Relaxed structures from a DFT study of interstitial Ta in Mg3CdTe4 (P-43m)

They can include metastable forms and reference structures, such as a clean host or a free molecule. Learned potentials proposed many of the starting structures, and made any amorphous part.

A periodic cell (Cd6Mg18TaTe24, charge -1), relaxed in HSE06 with forces of up to 0.11 eV/Å left:
49
Lattice="6.4584 -6.4584 6.4584 6.4584 -6.4584 -6.4584 6.4584 12.9167 0" pbc="T T T"
Te 11.307 4.8 -4.882
Te 7.787 -4.756 -4.727
Te 11.201 -1.348 -4.729
Ta 10.119 -3.681 -3.689
Mg 9.875 -6.545 -3.425
Mg 12.953 3.244 -3.269
Mg 9.694 6.416 -3.297
Mg 6.22 -3.153 -3.161
Mg 9.613 0.232 -3.158
Te 8.403 -1.95 -1.975
Te 5.007 1.44 -1.803
Te 8.178 -8.077 -1.74
Te 1.722 -1.719 -1.687
Te 14.555 -1.715 -1.737
Te 8.157 4.734 -1.688
Te 11.357 1.715 -1.606
Te 11.206 8.007 -1.614
Te 11.221 -4.752 -1.365
Cd 13.03 -6.577 -0.089
Cd 6.549 -6.469 -0.095
Mg 16.177 -3.237 -0.063
Cd 0.104 -0.102 -0.076
Cd 12.948 -0.073 -0.106
Mg 3.431 3.007 -0.091
Mg 16.134 3.193 -0.063
Cd 6.551 6.348 -0.065
Mg 9.764 3.246 0.061
Mg 9.693 9.617 0.056
Mg 9.627 -3.153 0.187
Cd 5.312 1.151 1.162
Te 11.231 -8.074 1.523
Te 14.525 -4.782 1.529
Te 4.992 -1.808 1.502
Te 8.266 1.507 1.524
Te 14.556 1.583 1.567
Te 11.377 4.861 1.62
Te 8.078 8.031 1.636
Te 8.039 -4.855 1.67
Te 11.331 -1.558 1.663
Mg 6.531 3.063 3.05
Mg 9.704 -6.458 3.165
Mg 12.9 -3.254 3.164
Mg 12.948 3.184 3.183
Mg 9.714 6.427 3.21
Mg 6.439 -3.275 3.281
Mg 9.729 0.02 3.277
Te 8.217 -1.758 4.816
Te 11.371 1.617 4.843
Te 11.293 8.011 4.848

A periodic cell (Cd6Mg18TaTe24, charge -2, net moment 1 μB), relaxed in HSE06 with forces of up to 0.12 eV/Å left:
49
Lattice="6.4584 -6.4584 6.4584 6.4584 -6.4584 -6.4584 6.4584 12.9167 0" pbc="T T T"
Te 11.226 -1.632 -4.757
Te 11.381 4.972 -4.83
Te 8.306 -5.146 -4.662
Te 8.1 1.697 -4.743
Mg 6.536 -3.452 -3.447
Mg 12.848 3.258 -3.29
Mg 9.698 0.047 -3.179
Mg 9.723 6.319 -3.158
Mg 6.409 3.261 -3.145
Mg 9.684 -6.46 -2.694
Te 8.146 -1.803 -1.819
Te 4.846 -4.838 -1.635
Te 14.554 -1.675 -1.566
Te 11.283 1.658 -1.563
Te 11.393 -4.692 -1.451
Te 14.438 4.686 -1.45
Te 8.09 4.806 -1.516
Cd 5.429 -1.286 -1.402
Te 5.237 1.856 -1.114
Te 7.662 11.048 -1.095
Ta 3.219 -0.006 -0.395
Cd 13.009 -6.425 0.046
Mg 3.301 -3.167 0.031
Cd 12.922 -0.006 0.025
Mg 3.139 3.151 0.021
Cd 12.827 6.42 0.049
Mg 9.67 -3.146 0.055
Mg 16.162 3.144 0.061
Cd 6.456 6.447 0.119
Mg 16.242 -3.13 0.152
Mg 9.596 3.117 0.152
Te 11.321 -8.118 1.586
Te 8.05 -4.792 1.584
Te 7.994 1.478 1.625
Te 11.256 -1.573 1.717
Te 14.583 1.564 1.723
Te 11.278 4.753 1.716
Te 8.139 8.071 1.707
Te 4.596 -1.316 1.787
Mg 6.38 -2.995 2.999
Mg 6.523 3.189 3.164
Mg 9.689 -6.445 3.322
Mg 9.656 0.131 3.293
Mg 12.968 3.187 3.318
Mg 9.678 6.4 3.281
Te 4.757 -4.636 4.619
Te 8.068 -1.623 4.814
Te 11.287 1.637 4.941
Cd 7.459 -5.193 5.061

A periodic cell (Cd6Mg18TaTe24, charge -3), relaxed in HSE06:
49
Lattice="6.4584 -6.4584 6.4584 6.4584 -6.4584 -6.4584 6.4584 12.9167 0" pbc="T T T"
Te 11.201 -1.684 -4.804
Te 8.127 1.703 -4.779
Te 11.364 4.947 -4.809
Te 8.231 -5.168 -4.593
Mg 6.516 -3.435 -3.388
Mg 12.874 3.25 -3.289
Mg 9.704 0.024 -3.219
Mg 6.43 3.27 -3.168
Mg 9.733 6.332 -3.145
Mg 9.663 -6.45 -2.674
Te 8.157 -1.778 -1.797
Te 14.565 -1.672 -1.602
Te 11.277 1.645 -1.59
Te 11.273 8.085 -1.607
Te 8.088 4.829 -1.523
Te 11.395 -4.688 -1.434
Te 14.428 4.68 -1.42
Cd 5.46 -1.215 -1.3
Te 5.363 1.855 -1.159
Te 7.519 11.071 -1.123
Ta 3.216 0.001 -0.333
Mg 3.276 -2.995 -0.081
Mg 3.149 2.985 -0.077
Cd 13.011 -6.441 0.047
Cd 12.93 -0.012 -0.008
Mg 9.661 -3.148 0.062
Mg 16.269 -3.136 0.109
Mg 9.577 3.113 0.119
Mg 16.181 3.144 0.062
Cd 6.454 6.444 0.143
Cd 12.814 6.435 0.062
Te 11.317 -8.112 1.603
Te 8.052 -4.794 1.603
Te 8.003 1.482 1.632
Te 11.264 -1.564 1.696
Te 14.59 1.548 1.7
Te 11.258 4.736 1.693
Te 8.162 8.118 1.657
Te 4.624 -1.296 1.862
Mg 6.391 -2.998 3.042
Mg 6.502 3.186 3.154
Mg 9.675 6.423 3.238
Mg 9.651 0.114 3.296
Mg 12.976 3.177 3.303
Mg 9.702 -6.442 3.382
Te 4.753 -4.659 4.629
Te 8.095 -1.626 4.832
Te 11.298 1.609 4.922
Cd 7.45 -5.233 5.124

A periodic cell (Cd6Mg18TaTe24, charge +5), relaxed in HSE06 with forces of up to 0.17 eV/Å left:
49
Lattice="6.4584 -6.4584 6.4584 6.4584 -6.4584 -6.4584 6.4584 12.9167 0" pbc="T T T"
Te 8.164 -4.753 -4.786
Te 11.211 -1.698 -4.785
Te 11.264 4.819 -4.743
Ta 9.689 -3.227 -3.262
Mg 9.666 -6.793 -3.234
Mg 6.095 -3.275 -3.233
Mg 9.71 0.344 -3.237
Mg 12.915 3.231 -3.225
Mg 9.636 6.446 -3.225
Te 8.153 -1.707 -1.753
Te 11.224 -4.745 -1.749
Te 4.858 1.573 -1.737
Te 11.277 -11.226 -1.612
Te 14.614 -1.563 -1.579
Te 11.342 1.66 -1.581
Te 8.104 4.765 -1.618
Te 14.497 4.795 -1.583
Te 11.225 8.018 -1.574
Te 8.125 11.236 -1.617
Mg 3.232 3.23 -0.35
Cd 6.843 6.831 -0.346
Mg 16.183 -3.177 0.024
Cd 12.98 0.047 0.018
Mg 16.053 3.152 0.005
Mg 9.785 3.305 0.003
Cd 12.866 6.407 0.021
Mg 9.65 9.633 0.021
Cd 13.23 -6.804 0.342
Mg 9.689 -3.223 0.282
Cd 6.148 0.341 0.342
Te 11.168 -8.078 1.589
Te 8.05 -4.872 1.619
Te 14.495 -4.737 1.597
Te 4.871 -1.72 1.6
Te 11.329 -1.578 1.621
Te 8.208 1.622 1.589
Te 14.535 1.628 1.691
Te 11.297 4.834 1.69
Te 8.109 8.101 1.715
Mg 9.591 -6.479 3.23
Mg 6.473 -3.304 3.23
Mg 12.897 -3.154 3.233
Mg 9.78 0.022 3.232
Mg 12.91 3.227 3.225
Mg 6.82 3.277 3.222
Mg 9.741 6.477 3.233
Te 8.058 -1.576 4.72
Te 11.25 1.672 4.85
Cd 12.54 6.077 6.111

A periodic cell (Cd6Mg18TaTe24, charge +1, net moment 4 μB), relaxed in HSE06:
49
Lattice="6.4584 -6.4584 6.4584 6.4584 -6.4584 -6.4584 6.4584 12.9167 0" pbc="T T T"
Te 8.325 -4.842 -4.938
Te 11.353 4.888 -4.833
Te 8.22 1.632 -4.716
Mg 6.563 -3.362 -3.254
Mg 9.842 -0.094 -3.273
Mg 12.952 3.252 -3.241
Mg 9.74 6.506 -3.247
Mg 9.813 -6.306 -2.96
Mg 12.782 -3.377 -2.962
Te 8.274 -1.797 -1.718
Te 11.312 1.62 -1.658
Te 4.788 1.666 -1.742
Te 8.134 4.841 -1.693
Te 8.12 -8.061 -1.624
Te 4.869 -4.814 -1.604
Te 14.527 -1.678 -1.618
Te 17.713 1.633 -1.641
Te 11.26 -4.803 -1.167
Cd 6.592 -0.168 -0.354
Mg 3.079 3.404 -0.303
Mg 9.635 3.198 -0.058
Mg 3.207 -3.206 -0.024
Mg 16.181 -3.186 0.044
Cd 12.939 0.009 -0.003
Mg 16.141 3.227 0.009
Cd 6.508 6.419 -0.045
Cd 12.872 6.39 0.027
Cd 12.959 -6.48 0.287
Mg 9.623 -3.186 0.311
Ta 4.868 1.584 1.29
Te 4.882 4.594 1.525
Te 4.748 -1.419 1.561
Te 14.554 1.637 1.638
Te 7.868 1.667 1.553
Te 11.22 4.748 1.627
Te 8.098 8.077 1.619
Te 11.308 -8.209 1.734
Te 7.937 -4.832 1.732
Te 11.26 -1.491 1.731
Mg 9.637 -6.498 3.178
Mg 12.944 -3.173 3.179
Mg 6.302 -3.142 3.204
Mg 9.581 0.135 3.223
Mg 12.871 3.175 3.221
Mg 9.663 6.417 3.228
Te 7.893 -1.459 4.736
Te 14.535 4.784 4.771
Te 11.25 1.62 4.872
Cd 6.519 -6.454 6.384

A periodic cell (Cd6Mg18TaTe24, charge -1, net moment 2 μB), relaxed in HSE06 with forces of up to 0.11 eV/Å left:
49
Lattice="6.4584 -6.4584 6.4584 6.4584 -6.4584 -6.4584 6.4584 12.9167 0" pbc="T T T"
Te 11.334 4.796 -4.876
Te 8.134 1.685 -4.839
Te 7.894 -4.742 -4.725
Ta 10.194 -3.517 -3.553
Mg 9.75 -6.567 -3.383
Mg 9.713 6.41 -3.297
Mg 6.224 -3.175 -3.184
Mg 9.714 0.035 -3.245
Mg 12.906 3.191 -3.244
Te 8.297 -1.894 -1.905
Te 14.62 -1.681 -1.664
Te 4.975 1.444 -1.743
Te 8.181 4.729 -1.696
Te 14.546 4.802 -1.712
Te 11.339 1.591 -1.634
Te 11.205 8.017 -1.609
Te 11.108 -5.087 -1.399
Mg 16.225 -3.276 -0.05
Cd 0.091 -0.062 -0.06
Mg 3.327 3.003 -0.135
Mg 16.142 3.229 -0.065
Cd 6.69 6.436 -0.059
Cd 6.528 -6.458 -0.05
Cd 13.15 -6.546 -0.006
Mg 9.698 -3.235 0.043
Cd 12.983 -0.066 -0.042
Mg 9.751 3.17 0.018
Mg 9.686 9.676 0.013
Cd 5.329 1.228 1.231
Te 4.611 5.074 1.308
Te 11.257 -8.055 1.527
Te 4.918 -1.708 1.502
Te 8.042 -4.804 1.642
Te 11.325 -1.631 1.617
Te 8.248 1.581 1.632
Te 14.586 1.611 1.591
Te 11.346 4.823 1.59
Te 8.151 8.076 1.677
Mg 9.7 -6.428 3.146
Mg 12.883 -3.261 3.209
Mg 6.389 -3.23 3.218
Mg 6.5 3.196 3.169
Mg 12.935 3.196 3.18
Mg 9.758 6.413 3.225
Mg 9.745 -0.029 3.251
Te 8.148 -8.133 4.75
Te 8.158 -1.758 4.766
Te 11.397 1.585 4.822
Te 11.305 8.047 4.842

A periodic cell (Cd6Mg18TaTe24, net moment 1 μB), relaxed in HSE06:
49
Lattice="6.4584 -6.4584 6.4584 6.4584 -6.4584 -6.4584 6.4584 12.9167 0" pbc="T T T"
Te 11.321 4.802 -4.857
Te 7.812 -4.942 -4.719
Te 11.371 -1.366 -4.709
Ta 10.031 -3.595 -3.723
Mg 9.819 -6.594 -3.358
Mg 9.711 6.429 -3.279
Mg 6.27 -3.217 -3.197
Mg 9.664 0.196 -3.187
Mg 12.952 3.227 -3.25
Te 8.368 -1.914 -1.954
Te 5.016 1.441 -1.786
Te 8.156 -8.101 -1.689
Te 1.722 -1.716 -1.7
Te 14.574 -1.672 -1.673
Te 8.158 4.737 -1.703
Te 11.327 1.709 -1.597
Te 11.22 8.034 -1.603
Te 11.237 -4.759 -1.466
Cd 6.593 6.451 -0.173
Cd 13.044 -6.598 -0.062
Cd 6.513 -6.479 -0.073
Cd 12.938 -0.031 -0.072
Mg 3.432 3.011 -0.117
Mg 16.184 -3.227 -0.032
Mg 16.134 3.184 -0.037
Mg 9.724 3.245 0.06
Mg 9.691 9.645 0.056
Mg 9.644 -3.171 0.166
Cd 5.312 1.15 1.165
Te 11.261 -8.094 1.533
Te 14.539 -4.808 1.533
Te 4.967 -1.75 1.534
Te 8.058 -4.865 1.649
Te 8.197 1.528 1.56
Te 14.565 1.586 1.594
Te 11.349 4.844 1.622
Te 8.078 8.039 1.629
Te 11.322 -1.572 1.652
Mg 6.592 3.133 3.133
Mg 9.719 -6.463 3.171
Mg 12.907 -3.257 3.164
Mg 12.948 3.194 3.176
Mg 9.705 6.425 3.199
Mg 6.471 -3.263 3.25
Mg 9.708 -0.001 3.26
Te 8.217 -1.761 4.823
Te 11.324 1.637 4.809
Te 11.28 8.055 4.804
Cd 12.905 6.303 6.27

A periodic cell (Cd6Mg18TaTe24, charge +5), relaxed in DD-RSH-CAM with forces of up to 0.15 eV/Å left:
49
Lattice="6.4584 -6.4584 6.4584 6.4584 -6.4584 -6.4584 6.4584 12.9167 0" pbc="T T T"
Te 8.167 -4.749 -4.781
Te 11.206 -1.702 -4.781
Te 11.261 4.814 -4.74
Ta 9.688 -3.227 -3.261
Mg 9.666 -6.799 -3.234
Mg 6.088 -3.276 -3.232
Mg 9.71 0.349 -3.234
Mg 12.916 3.231 -3.225
Mg 9.636 6.444 -3.227
Te 11.221 -4.742 -1.753
Te 8.156 -1.711 -1.756
Te 4.855 1.576 -1.743
Te 11.272 -11.223 -1.616
Te 14.62 -1.565 -1.582
Te 11.339 1.666 -1.583
Te 8.109 4.761 -1.623
Te 14.501 4.791 -1.585
Te 11.219 8.02 -1.576
Te 8.129 11.232 -1.621
Mg 3.231 3.23 -0.355
Cd 6.841 6.83 -0.345
Mg 16.183 -3.178 0.025
Cd 12.981 0.047 0.02
Mg 16.054 3.152 0.005
Mg 9.784 3.306 0.003
Cd 12.865 6.406 0.022
Mg 9.65 9.635 0.022
Cd 13.226 -6.8 0.336
Mg 9.689 -3.224 0.288
Cd 6.154 0.336 0.336
Te 11.165 -8.081 1.592
Te 8.053 -4.869 1.626
Te 14.499 -4.734 1.6
Te 4.869 -1.723 1.602
Te 11.324 -1.581 1.628
Te 8.212 1.625 1.592
Te 14.54 1.633 1.695
Te 11.292 4.83 1.695
Te 8.112 8.106 1.718
Mg 9.592 -6.48 3.23
Mg 6.47 -3.304 3.231
Mg 12.899 -3.154 3.232
Mg 9.779 0.025 3.232
Mg 12.911 3.227 3.223
Mg 6.825 3.278 3.222
Mg 9.74 6.48 3.231
Te 8.061 -1.58 4.715
Te 11.247 1.678 4.846
Cd 12.541 6.078 6.113

A periodic cell (Cd6Mg18TaTe24, charge +4, net moment 1 μB), relaxed in DD-RSH-CAM:
49
Lattice="6.4584 -6.4584 6.4584 6.4584 -6.4584 -6.4584 6.4584 12.9167 0" pbc="T T T"
Te 8.142 -4.766 -4.801
Te 11.23 -1.688 -4.802
Te 11.264 4.811 -4.755
Mg 9.671 -6.7 -3.223
Mg 6.181 -3.27 -3.221
Ta 9.688 -3.229 -3.247
Mg 9.705 0.246 -3.222
Mg 12.916 3.231 -3.219
Mg 9.649 6.451 -3.232
Te 11.25 -4.763 -1.707
Te 8.126 -1.692 -1.707
Te 4.849 1.589 -1.725
Te 11.266 -11.228 -1.63
Te 14.61 -1.58 -1.596
Te 11.321 1.659 -1.601
Te 8.113 4.768 -1.635
Te 14.518 4.798 -1.603
Te 11.227 8.035 -1.593
Te 8.127 11.232 -1.632
Mg 3.23 3.229 -0.294
Cd 6.792 6.783 -0.309
Mg 16.168 -3.189 0.021
Cd 12.965 0.038 0.006
Mg 16.068 3.171 0.004
Mg 9.768 3.287 0.002
Cd 12.877 6.416 0.007
Mg 9.666 9.647 0.018
Mg 9.688 -3.226 0.247
Cd 13.175 -6.747 0.295
Cd 6.205 0.285 0.292
Te 11.184 -8.096 1.614
Te 8.059 -4.863 1.633
Te 14.521 -4.755 1.623
Te 4.85 -1.702 1.622
Te 11.317 -1.59 1.634
Te 8.191 1.641 1.614
Te 14.542 1.63 1.677
Te 11.29 4.831 1.675
Te 8.111 8.11 1.702
Mg 9.612 -6.478 3.227
Mg 6.468 -3.286 3.227
Mg 12.903 -3.17 3.227
Mg 9.762 0.023 3.229
Mg 12.912 3.228 3.211
Mg 6.733 3.273 3.234
Mg 9.727 6.471 3.225
Te 8.069 -1.589 4.733
Te 11.25 1.679 4.834
Cd 12.59 6.128 6.149

A periodic cell (Cd6Mg18TaTe24, charge +3, net moment 2 μB), relaxed in DD-RSH-CAM with forces of up to 0.14 eV/Å left:
49
Lattice="6.4584 -6.4584 6.4584 6.4584 -6.4584 -6.4584 6.4584 12.9167 0" pbc="T T T"
Te 8.329 -4.842 -4.876
Te 8.069 1.638 -4.808
Te 11.351 4.886 -4.778
Mg 6.441 -3.287 -3.29
Mg 9.731 -0.013 -3.313
Mg 12.86 3.168 -3.215
Mg 6.458 3.255 -3.193
Mg 9.729 6.502 -3.204
Mg 9.441 -6.609 -3.004
Mg 13.087 -3.003 -3
Te 11.299 -4.841 -1.865
Te 8.26 -1.816 -1.815
Te 8.118 4.821 -1.676
Te 11.323 -11.204 -1.632
Te 4.864 -4.786 -1.589
Te 11.225 1.565 -1.618
Te 14.687 -1.51 -1.486
Te 14.432 4.682 -1.49
Te 4.835 1.621 -1.416
Cd 6.689 -0.263 -0.276
Mg 3.052 3.435 -0.192
Cd 6.551 6.489 -0.085
Cd 12.923 -6.446 0.011
Mg 9.724 -3.295 0.005
Mg 9.635 3.227 -0.045
Mg 9.642 9.712 -0.029
Mg 16.211 -3.205 0.101
Cd 12.908 0.04 0.084
Mg 16.162 3.193 0.085
Cd 12.836 6.415 0.09
Te 8.098 -4.822 1.637
Te 11.245 -1.67 1.645
Te 4.784 -1.364 1.597
Ta 4.857 1.599 1.581
Te 7.812 1.636 1.596
Te 4.885 4.596 1.58
Te 8.099 8.106 1.645
Te 11.3 -8.05 1.658
Te 14.551 1.643 1.705
Te 11.189 4.754 1.669
Mg 6.423 -3.199 3.154
Mg 9.679 0.051 3.175
Mg 12.864 3.198 3.246
Mg 9.736 6.517 3.236
Mg 9.658 -6.461 3.268
Te 7.984 -1.514 4.672
Te 14.544 4.802 4.784
Te 11.223 1.61 4.857
Cd 12.913 6.412 6.365

A periodic cell (Cd6Mg18TaTe24, charge +2, net moment 3 μB), relaxed in DD-RSH-CAM:
49
Lattice="6.4584 -6.4584 6.4584 6.4584 -6.4584 -6.4584 6.4584 12.9167 0" pbc="T T T"
Te 8.277 -4.832 -4.859
Te 8.076 1.63 -4.816
Te 11.349 4.87 -4.798
Mg 6.461 -3.271 -3.287
Mg 9.723 -0.03 -3.304
Mg 6.459 3.233 -3.194
Mg 12.875 3.173 -3.221
Mg 9.728 6.487 -3.22
Mg 9.484 -6.614 -3.056
Mg 13.095 -3.051 -3.056
Te 11.282 -4.825 -1.834
Te 8.203 -1.755 -1.76
Te 8.121 4.817 -1.678
Te 4.854 -4.789 -1.612
Te 11.231 1.578 -1.629
Te 14.663 -1.53 -1.5
Te 4.809 1.648 -1.47
Te 14.442 4.707 -1.507
Cd 6.625 -0.196 -0.192
Mg 3.071 3.412 -0.166
Cd 6.522 6.44 -0.052
Cd 12.9 -6.423 -0.02
Mg 9.714 -3.279 -0.014
Mg 9.64 3.222 -0.033
Mg 9.653 9.708 -0.023
Mg 16.205 -3.219 0.079
Cd 12.898 0.035 0.073
Mg 16.165 3.202 0.068
Cd 12.844 6.436 0.078
Te 11.301 -8.051 1.648
Te 8.103 -4.819 1.636
Te 11.254 -1.675 1.645
Te 4.763 -1.453 1.624
Ta 4.851 1.604 1.59
Te 7.905 1.654 1.622
Te 4.872 4.641 1.597
Te 8.097 8.091 1.636
Te 14.552 1.643 1.691
Te 11.203 4.772 1.666
Mg 6.423 -3.2 3.159
Mg 9.68 0.04 3.176
Mg 12.87 3.202 3.246
Mg 9.726 6.509 3.247
Mg 9.675 -6.455 3.265
Te 7.995 -1.528 4.693
Te 4.868 -4.765 4.833
Te 14.55 4.802 4.784
Te 11.245 1.6 4.853
Cd 6.499 -6.479 6.399

A periodic cell (Cd6Mg18TaTe24, charge +1, net moment 2 μB), relaxed in DD-RSH-CAM:
49
Lattice="6.4584 -6.4584 6.4584 6.4584 -6.4584 -6.4584 6.4584 12.9167 0" pbc="T T T"
Te 8.313 -4.852 -4.868
Te 8.087 1.622 -4.821
Te 11.363 4.858 -4.805
Mg 6.5 -3.282 -3.31
Mg 9.736 -0.07 -3.327
Mg 6.446 3.227 -3.213
Mg 12.892 3.168 -3.219
Mg 9.733 6.474 -3.228
Mg 9.483 -6.631 -3.049
Mg 13.105 -3.049 -3.048
Te 11.283 -4.829 -1.87
Te 8.176 -1.728 -1.749
Te 8.126 4.807 -1.689
Te 11.336 -11.242 -1.609
Te 4.853 -4.785 -1.635
Te 11.218 1.584 -1.648
Te 4.717 1.744 -1.573
Te 14.641 -1.507 -1.459
Te 14.415 4.715 -1.477
Cd 6.584 -0.158 -0.171
Mg 3.079 3.4 -0.176
Mg 9.72 -3.279 -0.056
Cd 12.867 -6.387 -0.043
Cd 0.083 -0.007 -0.037
Mg 9.634 3.215 -0.012
Cd 6.504 6.395 -0.034
Mg 9.663 9.701 -0.004
Mg 9.713 -9.708 0.061
Mg 16.206 -3.224 0.072
Cd 12.871 0.069 0.088
Cd 12.824 6.46 0.092
Ta 4.966 1.477 1.472
Te 11.31 -8.058 1.644
Te 8.099 -4.804 1.618
Te 11.242 -1.664 1.63
Te 4.89 4.604 1.584
Te 8.091 8.064 1.633
Te 4.66 -1.546 1.727
Te 14.556 1.656 1.702
Te 7.988 1.754 1.726
Te 11.203 4.787 1.681
Mg 9.682 -6.436 3.247
Mg 6.417 -3.191 3.167
Mg 9.667 0.047 3.185
Mg 12.873 3.216 3.261
Mg 9.713 6.505 3.274
Te 7.98 -1.515 4.714
Te 14.569 4.803 4.782
Te 11.265 1.594 4.862

A periodic cell (Cd6Mg18TaTe24, net moment 3 μB), relaxed in DD-RSH-CAM with forces of up to 0.18 eV/Å left:
49
Lattice="6.4584 -6.4584 6.4584 6.4584 -6.4584 -6.4584 6.4584 12.9167 0" pbc="T T T"
Te 11.305 4.775 -4.859
Te 7.91 -4.814 -4.822
Te 8.127 1.659 -4.838
Ta 10.07 -3.555 -3.578
Mg 9.798 -6.593 -3.322
Mg 9.718 6.427 -3.29
Mg 6.29 -3.23 -3.215
Mg 9.72 0.069 -3.216
Mg 12.928 3.201 -3.245
Te 8.299 -1.884 -1.896
Te 8.111 -8.109 -1.697
Te 14.581 -1.666 -1.66
Te 4.97 1.474 -1.743
Te 8.168 4.748 -1.708
Te 11.326 1.642 -1.62
Te 11.228 8.031 -1.622
Te 11.289 -4.944 -1.459
Mg 3.374 3.082 -0.16
Cd 6.672 6.512 -0.156
Mg 16.138 3.212 -0.057
Cd 6.507 -6.471 -0.042
Mg 16.177 -3.264 -0.042
Mg 3.247 -3.245 0.017
Cd 12.955 -0.033 -0.027
Mg 9.722 3.207 0.021
Cd 13.137 -6.634 0.081
Mg 9.709 -3.241 0.056
Cd 5.317 1.171 1.175
Te 4.932 -1.718 1.529
Te 4.797 5.011 1.505
Te 11.239 -8.093 1.571
Te 8.076 -4.831 1.633
Te 11.306 -1.621 1.627
Te 8.186 1.591 1.607
Te 14.587 1.613 1.602
Te 11.33 4.817 1.607
Te 8.132 8.075 1.648
Mg 9.691 -6.441 3.186
Mg 6.444 -3.248 3.213
Mg 12.892 -3.249 3.196
Mg 9.709 -0.009 3.222
Mg 6.539 3.175 3.185
Mg 12.936 3.196 3.177
Mg 9.723 6.412 3.206
Te 8.172 -1.731 4.777
Te 11.331 1.614 4.8
Te 14.606 4.762 4.763
Te 11.285 8.064 4.802
Cd 12.889 6.322 6.322

A periodic cell (Cd6Mg18TaTe24, charge -1), relaxed in DD-RSH-CAM:
49
Lattice="6.4584 -6.4584 6.4584 6.4584 -6.4584 -6.4584 6.4584 12.9167 0" pbc="T T T"
Te 11.302 4.795 -4.878
Te 7.787 -4.761 -4.731
Te 11.205 -1.348 -4.733
Ta 10.117 -3.678 -3.686
Mg 9.873 -6.54 -3.422
Mg 12.952 3.243 -3.269
Mg 9.694 6.415 -3.297
Mg 6.225 -3.156 -3.163
Mg 9.615 0.228 -3.16
Te 8.401 -1.948 -1.971
Te 4.997 1.452 -1.81
Te 8.183 -8.082 -1.745
Te 1.724 -1.722 -1.69
Te 14.559 -1.719 -1.739
Te 8.159 4.732 -1.69
Te 11.352 1.718 -1.611
Te 11.202 8.011 -1.619
Te 11.226 -4.755 -1.364
Cd 13.033 -6.578 -0.08
Cd 6.549 -6.468 -0.095
Mg 16.177 -3.237 -0.063
Cd 12.945 -0.074 -0.106
Mg 3.428 3.011 -0.086
Mg 16.134 3.193 -0.063
Cd 6.552 6.354 -0.068
Cd 6.555 12.813 -0.079
Mg 9.765 3.247 0.058
Mg 9.693 9.616 0.054
Mg 9.629 -3.155 0.185
Cd 5.323 1.142 1.151
Te 11.227 -8.081 1.529
Te 14.532 -4.778 1.535
Te 4.981 -1.813 1.513
Te 8.272 1.517 1.535
Te 14.559 1.586 1.57
Te 11.373 4.857 1.623
Te 8.084 8.036 1.64
Te 8.043 -4.852 1.673
Te 11.327 -1.564 1.667
Mg 6.526 3.066 3.053
Mg 9.703 -6.46 3.163
Mg 12.903 -3.253 3.162
Mg 12.949 3.185 3.183
Mg 9.714 6.427 3.209
Mg 6.442 -3.276 3.282
Mg 9.731 0.017 3.278
Te 8.22 -1.76 4.814
Te 11.366 1.622 4.837
Te 11.286 8.016 4.842

A periodic cell (Cd6Mg18TaTe24, charge -2, net moment 1 μB), relaxed in DD-RSH-CAM with forces of up to 0.13 eV/Å left:
49
Lattice="6.4584 -6.4584 6.4584 6.4584 -6.4584 -6.4584 6.4584 12.9167 0" pbc="T T T"
Te 11.224 -1.633 -4.753
Te 11.376 4.967 -4.826
Te 8.309 -5.141 -4.665
Te 8.103 1.702 -4.741
Mg 6.541 -3.457 -3.451
Mg 12.851 3.259 -3.288
Mg 9.698 0.049 -3.18
Mg 9.724 6.322 -3.158
Mg 6.41 3.26 -3.144
Mg 9.685 -6.46 -2.704
Te 8.159 -1.814 -1.826
Te 4.843 -4.829 -1.639
Te 14.556 -1.68 -1.57
Te 11.28 1.662 -1.568
Te 11.387 -4.692 -1.454
Te 14.445 4.687 -1.454
Te 8.095 4.804 -1.522
Cd 5.443 -1.286 -1.399
Te 5.233 1.855 -1.122
Te 7.666 11.05 -1.103
Ta 3.22 -0.006 -0.383
Cd 13.008 -6.426 0.047
Mg 3.296 -3.168 0.032
Cd 12.922 -0.007 0.024
Mg 3.144 3.151 0.021
Cd 12.827 6.421 0.049
Mg 9.672 -3.148 0.058
Mg 9.596 3.118 0.15
Mg 16.16 3.147 0.063
Cd 6.456 6.447 0.116
Mg 16.243 -3.13 0.15
Te 11.317 -8.121 1.596
Te 8.054 -4.789 1.594
Te 7.998 1.484 1.63
Te 11.254 -1.579 1.721
Te 14.586 1.569 1.727
Te 11.274 4.749 1.718
Te 8.14 8.072 1.712
Te 4.594 -1.321 1.785
Mg 6.375 -2.992 2.997
Mg 6.519 3.188 3.166
Mg 9.689 -6.445 3.333
Mg 9.655 0.127 3.292
Mg 12.966 3.188 3.32
Mg 9.677 6.398 3.281
Te 4.744 -4.627 4.612
Te 8.07 -1.631 4.81
Te 11.281 1.639 4.936
Cd 7.445 -5.192 5.064

A periodic cell (Cd6Mg18TaTe24, charge -3), relaxed in DD-RSH-CAM:
49
Lattice="6.4584 -6.4584 6.4584 6.4584 -6.4584 -6.4584 6.4584 12.9167 0" pbc="T T T"
Te 11.199 -1.686 -4.8
Te 8.13 1.707 -4.777
Te 11.36 4.943 -4.805
Te 8.236 -5.163 -4.593
Mg 6.52 -3.439 -3.391
Mg 12.876 3.252 -3.288
Mg 9.704 0.025 -3.22
Mg 6.432 3.269 -3.167
Mg 9.735 6.335 -3.146
Mg 9.664 -6.45 -2.682
Te 8.171 -1.788 -1.804
Te 14.567 -1.676 -1.606
Te 11.274 1.649 -1.594
Te 11.27 8.093 -1.611
Te 8.094 4.826 -1.528
Te 11.39 -4.687 -1.437
Te 14.434 4.68 -1.424
Cd 5.474 -1.213 -1.295
Te 5.358 1.854 -1.167
Te 7.524 11.073 -1.132
Ta 3.216 0.001 -0.32
Mg 3.272 -2.994 -0.082
Mg 3.152 2.984 -0.078
Cd 13.011 -6.442 0.047
Cd 12.929 -0.012 -0.007
Mg 9.663 -3.151 0.065
Mg 16.269 -3.136 0.108
Mg 9.578 3.114 0.117
Mg 16.179 3.147 0.064
Cd 6.454 6.444 0.14
Cd 12.815 6.436 0.062
Te 11.312 -8.115 1.612
Te 8.056 -4.791 1.612
Te 8.007 1.488 1.636
Te 11.262 -1.569 1.7
Te 14.593 1.553 1.705
Te 11.255 4.732 1.695
Te 8.164 8.12 1.662
Te 4.621 -1.302 1.862
Mg 6.386 -2.995 3.04
Mg 6.499 3.184 3.155
Mg 9.674 6.422 3.237
Mg 9.65 0.111 3.295
Mg 12.974 3.177 3.304
Mg 9.702 -6.443 3.393
Te 4.74 -4.651 4.624
Te 8.097 -1.633 4.827
Te 11.292 1.611 4.917
Cd 7.436 -5.234 5.128
